DFT results

A full inhibitor layer of trichloro(propyl)silane (bound by Si(nPr)Cl3 + H* → SiC3H7Cl2* + HCl) on amorphous Si<sub>3</sub>N<sub>4</sub> with 4.3×10¹⁴ cm⁻² NH<sub>2</sub> and 4.3×10¹⁴ cm⁻² NH (1.16 nm² cell, 2.6 molecules per nm²) was studied in HSE06-D3(BJ)//r2SCAN+rVV10 (remark: r2SCAN+rVV10 missed its lab check on layers' densities and losses; one patch of a glass that a learned potential made; sensitive to the site; the slab has a lower form), where its mean reaction energy per molecule equals -0.44 eV and its reaction energy of putting back the most weakly held molecule equals -0.24 eV.
Within RPBE//r2SCAN+rVV10, a full inhibitor layer of butanethiol (bound by BuSH → C4H9S* + H*) on clean (100) surface of TiC (1.21 nm² cell, 2.5 molecules per nm²) (remark: r2SCAN+rVV10 missed its lab check on layers' densities and losses) is found to have a mean reaction energy per molecule of 0.14 eV and a reaction energy of putting back the most weakly held molecule of 0.57 eV.
Within rev-vdW-DF2//r2SCAN+rVV10, a full inhibitor layer of butyltrihydroxysilane (bound by Si(nBu)(OH)3 + H* → SiC4H11O2* + H2O) on amorphous SiO<sub>2</sub> with 4.1 OH/nm² (1.45 nm² cell, 2.8 molecules per nm²) (remark: r2SCAN+rVV10 missed its lab check on layers' densities and losses; one patch of a glass that a learned potential made; the slab has a lower form) is found to have a mean reaction energy per molecule of -0.76 eV and a reaction energy of putting back the most weakly held molecule of -0.86 eV.
A full inhibitor layer of pivalic acid (bound by tBuCOOH + OH* → C5H9O2* + H2O) on amorphous Al<sub>2</sub>O<sub>3</sub> with 7.2 OH/nm² (1.11 nm² cell, 3.6 molecules per nm²) was studied in optB88-vdW//r2SCAN+rVV10 (remark: r2SCAN+rVV10 missed its lab check on layers' densities and losses; one patch of a glass that a learned potential made; the slab has a lower form), where its mean reaction energy per molecule equals -0.68 eV and its reaction energy of putting back the most weakly held molecule equals -0.32 eV.
A full inhibitor layer of thiophene (bound by thiophene → C4H4S*) on bare Ru(0001) (1.57 nm² cell, 2.5 molecules per nm²) was studied in rev-vdW-DF2//r2SCAN+rVV10 (remark: r2SCAN+rVV10 missed its lab check on layers' densities and losses; a denser layer of further products may form), where its mean reaction energy per molecule equals -3.34 eV and its reaction energy of putting back the most weakly held molecule equals -2.35 eV.
A full inhibitor layer of acetic acid (bound by AcOH → C2H3O* + O* + ½ H2) on bare Mo(110) (1.54 nm² cell, 3.9 molecules per nm²) was studied in optB88-vdW//r2SCAN+rVV10 (remark: r2SCAN+rVV10 missed its lab check on layers' densities and losses; the first product reacted further), where its mean reaction energy per molecule equals -3.25 eV and its reaction energy of putting back the most weakly held molecule equals -2.69 eV.
Within optB88-vdW//r2SCAN+rVV10, a full inhibitor layer of CF3COOH (bound by CF3COOH + OH* → C2O2F3* + H2O) on amorphous HfO<sub>2</sub> with 6.7 OH/nm² (1.19 nm² cell, 4.2 molecules per nm²) (remark: r2SCAN+rVV10 missed its lab check on layers' densities and losses; one patch of a glass that a learned potential made) is found to have a mean reaction energy per molecule of -0.67 eV and a reaction energy of putting back the most weakly held molecule of -0.19 eV.
A full inhibitor layer of trimethoxy(propyl)silane (bound by Si(nPr)(OMe)3 + H* → SiC5H13O2* + CH4O) on amorphous Ta<sub>2</sub>O<sub>5</sub> with 4.7 OH/nm² (1.27 nm² cell, 1.6 molecules per nm²) was studied in rev-vdW-DF2//r2SCAN+rVV10 (remark: r2SCAN+rVV10 missed its lab check on layers' densities and losses; one patch of a glass that a learned potential made; the slab has a lower form), where its mean reaction energy per molecule equals -1.04 eV and its reaction energy of putting back the most weakly held molecule equals -0.92 eV.
Within RPBE//r2SCAN+rVV10, a full inhibitor layer of acetic acid (bound by AcOH → C2H3O2* + ½ H2) on bare W(110) (1.48 nm² cell, 7.4 molecules per nm²) (remark: r2SCAN+rVV10 missed its lab check on layers' densities and losses) is found to have a mean reaction energy per molecule of -0.85 eV and a reaction energy of putting back the most weakly held molecule of 1.55 eV.
Within rev-vdW-DF2//r2SCAN+rVV10, a full inhibitor layer of trimethoxy(propyl)silane (bound by Si(nPr)(OMe)3 + H* → SiC5H13O2* + CH4O) on TiN(111), with a full layer of O in the places of the next N, and H on one O in three (1.62 nm² cell, 1.8 molecules per nm²) (remark: r2SCAN+rVV10 missed its lab check on layers' densities and losses) is found to have a mean reaction energy per molecule of -0.74 eV and a reaction energy of putting back the most weakly held molecule of -0.63 eV.
Within RPBE//r2SCAN+rVV10, a full inhibitor layer of butylamine (bound by BuNH2 → C4H10N* + ½ H2) on bare Cu(111) slab (1.48 nm² cell, 6.1 molecules per nm²) (remark: r2SCAN+rVV10 missed its lab check on layers' densities and losses; the full layer is unfavourable at 200 °C and 100 Pa) is found to have a mean reaction energy per molecule of 1.19 eV and a reaction energy of putting back the most weakly held molecule of 1.61 eV.
A full inhibitor layer of butylphosphonic acid (bound by BuPO3H2 + OH* → PC4H10O3* + H2O) on amorphous TiO<sub>2</sub> with 4.1 OH/nm² (1.46 nm² cell, 3.4 molecules per nm²) was studied in optB88-vdW//r2SCAN+rVV10 (remark: r2SCAN+rVV10 missed its lab check on layers' densities and losses; one patch of a glass that a learned potential made), where its mean reaction energy per molecule equals -1.40 eV and its reaction energy of putting back the most weakly held molecule equals -1.23 eV.
A full inhibitor layer of butylphosphonic acid (bound by BuPO3H2 + OH* → PC4H10O3* + H2O) on hydroxylated monoclinic ZrO2(-111), with 4.5 bridging OH per nm² (1.33 nm² cell, 4.5 molecules per nm²) was studied in optB88-vdW//r2SCAN+rVV10 (remark: r2SCAN+rVV10 missed its lab check on layers' densities and losses), where its mean reaction energy per molecule equals -1.78 eV and its reaction energy of putting back the most weakly held molecule equals -1.59 eV.
Within rev-vdW-DF2//r2SCAN+rVV10, a full inhibitor layer of acetic acid (bound by AcOH + OH* → C2H3O2* + H2O) on wurtzite-structure (B4) CoO(0001) with 5.7 bridging OH per nm², standing in for the native oxide of cobalt (1.40 nm² cell, 5.7 molecules per nm²) (remark: r2SCAN+rVV10 missed its lab check on layers' densities and losses; this method nearly closes the oxide's gap) is found to have a mean reaction energy per molecule of -0.91 eV and a reaction energy of putting back the most weakly held molecule of -0.87 eV.
Within HSE06-D3(BJ)//r2SCAN+rVV10, a full inhibitor layer of aniline (bound by aniline + Cl* → C6H6N* + HCl) on Cl-terminated Si(100)-(2×1), one Cl per surface dimer atom (1.18 nm² cell, 3.4 molecules per nm²) (remark: r2SCAN+rVV10 missed its lab check on layers' densities and losses; this layer may not form) is found to have a mean reaction energy per molecule of 0.13 eV and a reaction energy of putting back the most weakly held molecule of -0.06 eV.
A full inhibitor layer of bis(dimethylamino)dimethylsilane (bound by SiMe2(NMe2)2 → SiC6H17N2* + ½ H2) on bare Pt(111) slab (1.67 nm² cell, 1.2 molecules per nm²) was studied in optB88-vdW//r2SCAN+rVV10 (remark: r2SCAN+rVV10 missed its lab check on layers' densities and losses; another form might fill its gaps), where its mean reaction energy per molecule equals -1.41 eV and its reaction energy of putting back the most weakly held molecule equals -1.05 eV.